DFT results

formula & space group & theory & remark & energy of mixing from K2AuI5 and K2AuBr5 in the C2/m structure [meV/atom] \\
\hline
AuBr₂I₃K₂ & P1̄ & mBEEF & doubtful: it includes the strain energy of another functional's geometry & 7.700 \\